r2SCAN-D4//PBE0-D3(BJ) run on gas-phase reaction CuCl(NMe3) → CuCl + NMe3 (remark: this method missed its lab check) finished: bond dissociation enthalpy at 298 K = 199.2 kJ/mol
ωB97X-D3(BJ) run on gaseous MoH(O)2Cl finished: dipole moment = 1.49 D
binary-encounter-Bethe (BEB) theory on Hartree-Fock orbitals with an ωB97M-V threshold run on gaseous FeO(OH)2, name: dihydroxooxoiron (remark: not checked against measurements; its ionization threshold is unsure; Hartree-Fock's electronic state may differ from DFT's) finished: electron-impact ionization rate coefficient (Maxwellian electrons, kT = 2 eV) = 6e-17 m³/s, electron-impact ionization rate coefficient (Maxwellian electrons, kT = 3 eV) = 6.7e-16 m³/s, electron-impact ionization rate coefficient (Maxwellian electrons, kT = 5 eV) = 5.8e-15 m³/s, electron-impact ionization rate coefficient (Maxwellian electrons, kT = 10 eV) = 3.8e-14 m³/s
a mean-field microkinetic model on rev-vdW-DF2 (worse than guessing on published processes) run on thermal ALD of Mo on Mo(110) using MoCl₄ and SiH₄, doses: 10 Pa for 2 s then 100 Pa for 10 s, with 5 s purges (remark: this model missed its lab check; some by-products' volatility is assumed; no growth of Mo, with solid Si favoured; that may be false, as this functional puts deposition too far uphill; not yet steady) finished: net Mo growth per cycle (100 °C) = 0.024 atoms/nm²
r2SCAN on r2SCAN+rVV10 geometries run on porous OSG (SiCOH) with CH3/Si = 2/3 (Si₂₇C₁₈O₄₅H₅₄ cell), reaction Si-CH3 + HF → Si-F + CH4 of one molecule with one Si-CH3 bond, at one 1.84 Å bond picked for a low transition state, with the attacked Si bonded to O at 1.62, O at 1.62, O at 1.63 and C at 1.84 Å, and the leaving C to H at 1.09, H at 1.09, H at 1.10 and Si at 1.84 Å at angles of 110°, 111° and 111° to the bond (remark: barely checked against measurements; the glass is a bond-switching model; probably about 0.2 eV too low, to judge by coupled cluster on molecules) finished: transition-state energy (relative to the free gas and the empty glass) = 1.37 eV, activation barrier (from the molecule's lowest state beside the bond) = 1.76 eV
RPBE//rev-vdW-DF2 run on RuCl adsorbed on Al-terminated RuAl(100) precovered with 5.6 CH3 per nm², 1.07 nm² cell (remark: the same calculation in rev-vdW-DF2 missed its lab check on clean surfaces) finished: formation energy (against Ru(s), HCl(g) and H2(g)) = 0.40 eV, change in adsorption energy from the clean surface (positive if weaker) = 1.06 eV
PBEsol + Boltzmann transport with a constant relaxation time run on IrBi2 (P21/c), r2SCAN structure, axes b < a < c (remark: the same calculation in r2SCAN missed its lab check on Hall coefficients for a constant mean free path; without dispersion, so weakly bound layers or chains may lie too far apart; so anisotropic that a polycrystal's value can lie far from the mean) finished: ordinary weak-field Hall coefficient at 295 K (negative if electron-like) (averaged over directions) = 14.5 ×10⁻¹⁰ m³/C
CCSD(T)//ωB97X-D3(BJ) run on SH⁻ + In(SH)₂ fragmentation channel in DEA to gaseous In(SH)₃ (remark: not checked against measurements) finished: thermochemical threshold energy at 0 K = 0.82 eV
r2SCAN+rVV10 run on clean strained Si(001)-(2×1), ε∥ = +1.5%, reaction N (adatom) + Si (top layer) → N (top layer) + Si (adatom) (incorporation of an adatom), 2.44 nm² cell (remark: not checked against measurements; a bare dimer is flat rather than buckled in some state; on this stretched face a flat dimer may be lower) finished: incorporation energy (negative if favourable) = -0.10 eV
r2SCAN+rVV10//rev-vdW-DF2 run on CH₃C(CH₃)O/W(110) adsorption system (remark: the same calculation in rev-vdW-DF2 missed its lab check) finished: adsorption energy (negative if bound) = -2.25 eV, formation energy (against CH4(g), H2O(g) and H2(g)) = 0.98 eV
LAK on r2SCAN geometries run on amorphous In-Zn oxide (In:Zn = 1:2), hydroxyl's O at interstitial H (charge +1) (remark: such values missed their lab check; a learned potential made the glass; some sites aren't minima in HSE06; some sites include a lasting rearrangement of the glass) finished: size of the quadrupole coupling C_Q of ¹⁷O (mean over 8 sites) = 5.24 MHz, size of the quadrupole coupling C_Q of ¹⁷O (lowest of 8 sites) = 3.09 MHz, size of the quadrupole coupling C_Q of ¹⁷O (highest of 8 sites) = 7.14 MHz, scatter (1σ) of the size of the quadrupole coupling C_Q of ¹⁷O (over 8 sites) = 1.45 MHz
r2SCAN+rVV10 run on initially bare monoclinic ZrO2(-111), after replacing 3.0 O per nm² by 2 F each, removal of one surface atom as ZrF4(g), 1.33 nm² cell (remark: not checked against measurements; an upper bound) finished: removal energy (at the easiest site found, with any ligands taken from the surface) = 6.65 eV
PBE0-D3(BJ) run on gas-phase reaction Cd(OiPr)2 → Cd(OH)(OiPr) + propene finished: magnitude of the transition state's imaginary frequency = 1253 cm-1, C-H distance in the transition state (breaking bond) = 1.598 Å, O-C distance in the transition state (breaking bond) = 1.637 Å, O-H distance in the transition state (forming bond) = 1.107 Å
RPBE//rev-vdW-DF2 run on Al(CH₃)₂Cl* + Ti(CH₃)Cl₃* ⟶ Al(CH₃)₂Cl₂* + Ti(CH₃)Cl₂* step at the Al-terminated γ-TiAl (110) slab (remark: this method puts whole depositions too far uphill; may include the slab's own magnetism) finished: reaction energy (each species adsorbed separately) = 0.13 eV
HSE06 run on InGaZnO4 (P2/m), Ga on Zn's site next to a vacancy of Zn, Ga and Zn ordered in rows, charge 0, spin 1/2, about Cs symmetry, nucleus: In with 6 O at 2.12 to 2.22 Å, 2.22 Å from the atom with the most spin (remark: this charge is never the stable one; the isotropic part lacks core polarization) finished: principal ¹¹⁵In hyperfine value (smallest in size) = -144 MHz, principal ¹¹⁵In hyperfine value (middle in size) = -144 MHz, principal ¹¹⁵In hyperfine value (largest in size) = -145 MHz
RPBE-D3//r2SCAN+rVV10 run on YCp3 adsorbed on hydroxylated α-Al2O3(0001), with 15.3 bridging OH per nm², coverage 0.73 per nm², intact (remark: not checked against measurements) finished: adsorption energy (negative if bound) = -0.99 eV
PW6B95-D3(BJ)//ωB97X-D3(BJ) run on gas-phase abstraction Ru(PhEt)(chd) + H → Ru(cyclo[C(CHCH3)CHCHCHCHCH])(chd) + H2, PhEt: ethylbenzene, chd: 1,3-cyclohexadiene (remark: the same calculation in ωB97M-V missed its lab check on activation energies) finished: activation enthalpy at 298 K (from separated reactants, doublet path) = 13.8 kJ/mol
r2SCAN+rVV10 run on SiO₂ (amorphous, dried, strained and exposed Si, free OH: 1.4/nm²), surface Si atom (bonded to 3 O, and to F of the adsorbate; 1.2 Å below the adsorbate-free surface's top heavy atom) beside reacted HfF4 (split into F2Hf (on O) and 2 × F (on Si)), coverage 0.69 per nm² (remark: one small patch, and a learned potential made the glass; the surface is metastable, as it has a lower form; other products may be lower) finished: shortest bond length Si-O = 1.60 Å, longest bond length Si-O = 1.63 Å, bond length Si-F (to the adsorbate) = 1.57 Å
r2SCAN ΔSCF run on bixbyite In2O3 (Ia-3), F on O's site next to a vacancy of O, charge +1, atom: F with 4 In at 2.21 to 2.52 Å and 5 O at 2.72 to 2.84 Å, part of the defect (remark: such values missed their lab check, which had only other elements) finished: core-level F 1s binding-energy shift (relative to F on O's site at charge +1) = -0.29 eV, initial-state part of the F 1s shift (relative to F on O's site at charge +1) = -0.19 eV, final-state (screening) part of the F 1s shift (relative to F on O's site at charge +1) = -0.10 eV
r2SCAN + Landauer transport run on Cl solute at the 52.2° asymmetric (3 4̄ 0)/(2 1̄1 10) boundary, Σ75, in FCC Rh, lowest arrangement found, 3.69 solute atoms per nm² (remark: this method missed its lab check on pure metals' clean boundaries; the solute changed the boundary's structure) finished: specific resistance added to the clean boundary's = 0.103 fΩ m², specific resistance = 0.517 fΩ m², mean electron reflection probability (incident from the (3 -4 0) grain) = 54.9 %, mean electron reflection probability (incident from the (2 -11 10) grain) = 54.4 %, Landauer conductance per area = 1.056 ×10¹⁵ S/m²
ωB97M-V//ωB97X-D3(BJ) run on gas-phase dissociative electron attachment e⁻ + RuEt(CO) → Ru(CO)⁻ + C2H5 (remark: not checked against measurements) finished: thermochemical threshold energy at 0 K = 1.50 eV
LAK on r2SCAN geometries run on a-InGaZnO (In:Ga:Zn = 2:2:1), O atom (bonded to 3 In at 2.06 to 2.18 Å), defect-free, quenched sample 5 (remark: such values missed their lab check; a learned potential made the glass) finished: quadrupole coupling C_Q of ¹⁷O = 4.82 MHz
PBE0-D3(BJ)//ωB97X-D3(BJ) run on gas-phase ligand exchange Ir(MeCp)(chd) + Al(CH3)3 → Ir(CH3)(chd) + Al(MeCp)(CH3)2, chd: 1,3-cyclohexadiene (remark: not checked against measurements) finished: transition-state enthalpy at 298 K (relative to the separated reactants, singlet path, step 1 of 2) = 79.5 kJ/mol
transition-state theory on optB88-vdW//r2SCAN+rVV10 (no better than guessing on published processes) run on bare copper(111) versus amorphous TiO₂, OH coverage 4.1 nm⁻², initial uptake of HfCl4 after the inhibitor (dimethylamino)trimethylsilane (100 Pa; a full layer wherever it stays), precursor at 10 Pa (remark: r2SCAN+rVV10 missed its lab check on sticking probabilities; first steps on ideal surfaces, not a film's selectivity; one patch of a glass that a learned potential made; the limits are for a further step that takes 1 s or no time; this approach missed its lab check on selectivity; uptake on TiO2 is rough) finished: lower limit of log10 of the uptake rate on Cu(111) over that on TiO2 (150 °C) = -3.3, lower limit of log10 of the uptake rate on Cu(111) over that on TiO2 (250 °C) = -4.9, lower limit of log10 of the uptake rate on Cu(111) over that on TiO2 (350 °C) = -5.9, upper limit of log10 of the uptake rate on Cu(111) over that on TiO2 (150 °C) = 4.8, upper limit of log10 of the uptake rate on Cu(111) over that on TiO2 (250 °C) = 4.7, upper limit of log10 of the uptake rate on Cu(111) over that on TiO2 (350 °C) = 4.6
r2SCAN run on GaAs (F-43m) with Te on 3.7% of the As sites (8.1×10²⁰ cm⁻³), periodic array of neutral dopants, at the undoped r2SCAN lattice (remark: the same calculation in HSE06 missed its lab check) finished: change from spin-orbit coupling in the optical effective mass (undoped host with as many electrons in rigid bands) = 0.0 %
LDA run on wurtzite AlN with Er on 25% of the cation sites, stress-free, one quasi-random Al36Er12N48 cell (remark: not checked against measurements) finished: lattice constant a = 3.254 Å, lattice constant c = 5.058 Å
rev-vdW-DF2 run on reaction Ti(N(CH3)2)3(Cp)* → Ti(N(CH3)2)2(Cp)* + N(CH3)2* on Si-terminated C54-TiSi2(111) (remark: this method puts whole depositions too far uphill) finished: reaction energy (each species adsorbed separately) = -1.01 eV
PBEsol run on hydroxylated m-HfO₂(1̄11) with 2.3 terminal and 2.3 bridging OH groups per nm², band of the bend of OH bonded to two Hf (the higher in wavenumber of 2 such; one mode per cell) at the reacting site before the step OH* + aniline → NHPh* + H2O, 1.3 nm² cell (remark: such values missed their lab check in r2SCAN+rVV10) finished: harmonic wavenumber = 1147 cm-1
ωB97M-V//ωB97X-D3(BJ) run on Ga(NCO)⁻(g) → Ga(g) + NCO⁻(g) (remark: not checked against measurements) finished: dissociation energy at 0 K = 1.40 eV
r2SCAN+rVV10//rev-vdW-DF2 run on the reaction CH3O* → CH3* + O* on Si-terminated ZrSi2(021) (axes c < a < b) (remark: the same calculation in rev-vdW-DF2 missed its lab check) finished: activation barrier from the adsorbed reactant = 1.79 eV
HSE06 run on zinc blende AlSb, P_{Al}, neutral (remark: its small supercell probably lowers the symmetry; from a small supercell, whose images affect the defect strongly) finished: distance from P to Sb (the 3 nearest Sb) = 2.70 Å, stretching force constant between P and Sb (the 3 nearest Sb) = 3.2 eV/Å², distance from P to Sb (the 4th nearest Sb) = 2.71 Å, stretching force constant between P and Sb (the 4th nearest Sb) = 2.8 eV/Å²
r2SCAN run on a-InGaZnO (In:Ga:Zn = 2:1:1), O atom (bonded to 1 In and 2 Ga at 1.86 to 2.19 Å) (the higher in coupling of 2 such), defect-free, quenched sample 6 (remark: such values missed their lab check; a learned potential made the glass) finished: quadrupole coupling C_Q of ¹⁷O = 5.69 MHz, field-gradient asymmetry η = 0.74